DFT results

| crystal | case | theory | remark | result |
|---|---|---|---|---|
| an As vacancy near the interface of pseudomorphic In0.5Ga0.5As on InP(001) | 6.6 Å into the In0.5Ga0.5As from interface 1, at a site bonded to 2 Ga + 2 In, Fermi level at the VBM of In0.5Ga0.5As, against grey As | hybrid DFT (HSE06) | one site in one model; not converged with the cell's size; not checked against measurements | formation energy (charge -1) 3.59 eV |
| Cl at an interstitial site in amorphous In-Ga-Zn oxide (In:Ga:Zn = 10:1:1 at. ratio) | at a site where it rests at charge -1 as a chloride ion, with Cl bonded to In at 2.64 Å, In at 2.72 Å, In at 2.94 Å, Fermi level at the conduction band minimum, against ½Cl2 | DFT (r2SCAN) | a learned potential made the glass; not checked against measurements; one site in one model; includes a lasting rearrangement of the glass | formation energy (charge -1) -0.76 eV |
| Ir(C2H4)2Cp adsorbed on Ir(111) precovered with 5.0 O per nm² | 1.61 nm² cell | r2SCAN+rVV10//rev-vdW-DF2 | the same calculation in rev-vdW-DF2 missed its lab check on clean surfaces | formation energy (against Ir(C2H4)2Cp(g)) -1.39 eV; change in adsorption energy from the clean surface (positive if weaker) 0.01 eV |
| N_i near the SiO2/Si3N4 interface | 1.2 Å into the amorphous SiO2 from interface 1, bonded to 1 N at charge +3, bonded to 3 Si at charge -3, Fermi level at the VBM of amorphous Si3N4, against N2 molecules | DFT (r2SCAN) | one site in one model; includes a wider rearrangement of the stack; the defect moves or rebonds away from this site; not converged with the cell's size; not checked against measurements | formation energy (charge -3) 7.54 eV |
| Al/Ru-terminated RuAl(110) with adsorbed Al(C2H5)3F | - | optB88-vdW//rev-vdW-DF2 | the same calculation in rev-vdW-DF2 missed its lab check; a bond is so stretched that an adsorbate may be little more than its pieces; some starts fell apart, so it may be short-lived | formation energy (against Al(s), CH4(g), HF(g) and H2(g)) 0.72 eV |
| atomic H adsorbed on Rh(211) precovered with 1.7 hfac per nm² | 1.78 nm² cell, hfac: hexafluoroacetylacetonate | r2SCAN+rVV10//rev-vdW-DF2 | the same calculation in rev-vdW-DF2 missed its lab check on clean surfaces; the layer has a lower arrangement that the search missed; the search may have missed a lower arrangement of the layer; the slab's lower magnetic state isn't used | formation energy (against H2(g)) -0.64 eV |
| CO-precovered Mo(110) (10.7 CO per nm²) with adsorbed CHOH | 1.12 nm² cell | rev-vdW-DF2 | this method missed its lab check on clean surfaces | formation energy (against CH4(g), H2O(g) and H2(g)) 1.74 eV |
| carbon interstitial near the heterointerface of an amorphous Al2O3 film on amorphous InGaZn4O7 | 2.0 Å into the amorphous Al2O3 from interface 2, bonded to 1 Al + 2 O at charge +2, bonded to 2 Al + 1 O at charge 0, Fermi level at the VBM of amorphous InGaZn4O7, against graphite | DFT (r2SCAN) | one site in one model; not checked against measurements | formation energy (charge 0) 5.49 eV |
| O_i near the SiO2/4H-SiC(1-100) interface | 0.1 Å into the amorphous SiO2 from interface 2, bonded to 3 Si at charge +2, bonded to 2 Si at charge -2, Fermi level at the VBM of 4H-SiC, against O2 molecules | HISS | one site in one model; its rebonding leaves an atom further out short of a bond; its depth differs with its charge; not checked against measurements | formation energy (charge -2) 5.45 eV |
| self-trapped holes (a peroxide at charge +2) in amorphous In-Ga oxide (In:Ga = 1:5) | mean over sites at the top of the valence band, Fermi level at the conduction band minimum, against the perfect film | DFT (r2SCAN) | a learned potential made the glass; not checked against measurements, and a related check on crystals missed | formation energy (charge +2) 3.78 eV |
| Al vacancy near the interface of Si3N4 on the polar faces of Al0.25Ga0.75N | 5.8 Å into the Al0.25Ga0.75N from interface 1, the metal face, (0001), of Al0.25Ga0.75N against Si3N4, at a site bonded to 4 N, Fermi level at the VBM of Al0.25Ga0.75N, against fcc Al | HISS | one site in one model; a hybrid's energy for a metal is a doubtful reference; not checked against measurements | formation energy (charge 0) 10.03 eV; formation energy (charge -1) 11.88 eV; formation energy (charge -2) 14.03 eV |
| an O vacancy holding one H in amorphous In-Si-Zn oxide (In:Si:Zn = 3:1:2) | mean over sites, Fermi level at the conduction band minimum, against ½O2 and ½H2 | DD-PBE0 | a learned potential made the glass; not checked against measurements; some of its traps are shallow in r2SCAN, and may ionise in a larger cell; at some sites another trap is over 1 eV lower | formation energy (charge -1) 3.82 eV |
| an O vacancy near the interface of Al2O3 on Si(001) | 2.3 Å into the amorphous Al2O3 from interface 2, the lower (001) face of Si against Al2O3, at a site bonded to 3 Al, Fermi level at the VBM of Si, against O2 molecules | HISS | one site in one model; includes a wider rearrangement of the stack; not checked against measurements | formation energy (charge +1) 5.10 eV |
| Ir(CH2CHCH2) adsorbed on Al/Ir-terminated IrAl(110) precovered with 5.9 AlCl per nm² | 1.02 nm² cell | rev-vdW-DF2 | this method missed its lab check on clean surfaces; an adsorbed state may be short-lived | formation energy (against Ir(s), CH4(g) and H2(g)) 1.66 eV; change in adsorption energy from the clean surface (positive if weaker) -1.41 eV |
| SiH2Cl adsorbed on Ru/Si-terminated CsCl-type RuSi(110) precovered with 2.1 tmm per nm² | 0.97 nm² cell, tmm: trimethylenemethane | RPBE//rev-vdW-DF2 | the same calculation in rev-vdW-DF2 missed its lab check on clean surfaces | formation energy (against SiH4(g), HCl(g) and H2(g)) -1.51 eV; change in adsorption energy from the clean surface (positive if weaker) 0.00 eV |
| near-interface Ge vacancy in GeO2/Ge(001) | 0.1 Å into the amorphous GeO2 from interface 2, at a site bonded to 1 Ge + 3 O, Fermi level at the VBM of Ge, against Ge | DFT (r2SCAN) | one site in one model; includes a wider rearrangement of the stack; not converged with the cell's size; not checked against measurements | formation energy (charge +2) 1.66 eV |
| Cl interstitial in amorphous Ga-Zn-O (Ga:Zn = 2:1) | at a site where it rests at charge -1 as a chloride ion, with Cl bonded to Zn at 2.28 Å, Zn at 2.71 Å, Zn at 2.82 Å, Fermi level at the conduction band minimum, against ½Cl2 | DFT (r2SCAN) | a learned potential made the glass; not checked against measurements; one site in one model | formation energy (charge -1) -1.38 eV |
| CN adsorbed on Al-terminated NiAl(100) | - | r2SCAN+rVV10//rev-vdW-DF2 | the same calculation in rev-vdW-DF2 missed its lab check | formation energy (against CH4(g), NH3(g) and H2(g)) 1.74 eV |
| CN adsorbed on Al/Cu-terminated η2-CuAl(001) (axes b < c < a) | - | r2SCAN+rVV10//rev-vdW-DF2 | the same calculation in rev-vdW-DF2 missed its lab check | formation energy (against CH4(g), NH3(g) and H2(g)) 2.21 eV |
| SiCl2CH3(ads) on the mixed Ni–Si termination of NiSi(010) (unit cell edges b < a < c) | - | RPBE//rev-vdW-DF2 | the same calculation in rev-vdW-DF2 missed its lab check | formation energy (against CH4(g), SiH4(g), HCl(g) and H2(g)) -1.37 eV |
| Al vacancy near the interface of pseudomorphic Al0.5Ga0.5N on GaN(0001) | 3.5 Å into the Al0.5Ga0.5N from interface 2, the N face, (000-1), of GaN against Al0.5Ga0.5N, at a site bonded to 4 N, Fermi level at the VBM of GaN, against fcc Al | HISS | one site in one model; the defect moves or rebonds away from this site; not converged with the cell's size; a hybrid's energy for a metal is a doubtful reference; not checked against measurements | formation energy (charge +4) 6.91 eV; formation energy (charge +3) 7.22 eV |
| atomically adsorbed hydrogen on I-covered NiSi2(111) (Si-terminated, initial I coverage 6.1 per nm²) | 1.15 nm² cell | optB88-vdW//rev-vdW-DF2 | the same calculation in rev-vdW-DF2 missed its lab check on clean surfaces | formation energy (against H2(g)) -0.23 eV; change in adsorption energy from the clean surface (positive if weaker) 0.07 eV |
| Co/Si-terminated CoSi2(110) with adsorbed CH3CH(CH3)NC(CH2)NCH(CH3)CH3 | - | r2SCAN+rVV10//rev-vdW-DF2 | the same calculation in rev-vdW-DF2 missed its lab check | formation energy (against CH4(g), NH3(g) and H2(g)) 6.37 eV |
| C2H5-precovered Ru(0001) (5.9 C2H5 per nm²) with adsorbed OOH | 1.02 nm² cell | RPBE//rev-vdW-DF2 | the same calculation in rev-vdW-DF2 missed its lab check on clean surfaces; an adsorbed state may be short-lived | formation energy (against H2O(g) and H2(g)) 4.21 eV |